Simulation summary

Q: What does ωB97M-V/SMD//B3LYP-D4 give for H2SO4-assisted hydrolysis of the Si–N bond in the silicon nitride cluster model Si(NH2)2F-NHSiH3 in aqueous solution (explicit solvation by 3 extra waters, 1 molar etchant in preassociated form, associative channel) (remark: this method missed its lab check)?
A: The electronic energy of the sixth intermediate relative to the separated reactants (adduct) is -134.3 kJ/mol, the electronic energy of the seventh transition state relative to the separated reactants (Si-O forms) is -123.7 kJ/mol, the electronic energy of the seventh intermediate relative to the separated reactants (adduct) is -180.8 kJ/mol, the electronic energy of the eighth transition state relative to the separated reactants (H transfer) is -183.1 kJ/mol, the electronic energy of the eighth intermediate relative to the separated reactants (adduct) is -190.9 kJ/mol and the electronic energy of the ninth transition state relative to the separated reactants (Si-N breaks) is -160.8 kJ/mol.

Q: What does ωB97M-V/SMD//B3LYP-D4 give for H3PO4-mediated Si–N bond scission in the SiCN model cluster Si(NH2)3-NHSi(CH3)3 in water (3 additional explicit water molecules, 1 M etchant, associative mechanism) (remark: this method missed its lab check)?
A: The electronic energy of the sixth intermediate relative to the separated reactants (adduct) is -186.7 kJ/mol, the electronic energy of the seventh transition state relative to the separated reactants (H transfer) is -149.6 kJ/mol, the electronic energy of the seventh intermediate relative to the separated reactants (adduct) is -212.2 kJ/mol, the electronic energy of the eighth transition state relative to the separated reactants (H transfer) is -167.5 kJ/mol, the electronic energy of the eighth intermediate relative to the separated reactants (adduct) is -177.4 kJ/mol and the electronic energy of the ninth transition state relative to the separated reactants (Si-N breaks) is -143.6 kJ/mol.